Calculated properties

We ran r²SCAN on a Zn atom (bonded to 4 O; 3.52 Å from the defect) at interstitial H (charge -1; as H on metal; nearest metals Ga at 1.6 Å, In at 2.1 Å, Zn at 2.6 Å, Zn at 3.2 Å and Zn at 3.3 Å) in amorphous InGaZnO4 (cooled at 3 K/ps) (remark: such values missed their lab check; a learned potential made the glass; usually not the lowest form at this charge; includes a lasting rearrangement of the glass) and found that its quadrupole coupling C_Q of ⁶⁷Zn is -22.1 MHz and its field-gradient asymmetry η is 0.44.
When a Zn atom (bonded to 4 O; 3.27 Å from the defect) at interstitial H (charge -1; as H on metal; nearest metals Zn at 1.6 Å, Zn at 1.7 Å, In at 2.7 Å, Zn at 2.7 Å and In at 2.8 Å) in In-Zn-O in the amorphous phase (In:Zn at. ratio 1:3) is calculated with LAK on r2SCAN geometries (remark: such values missed their lab check; a learned potential made the glass; usually not the lowest form at this charge), the quadrupole coupling C_Q of ⁶⁷Zn is 35.6 MHz.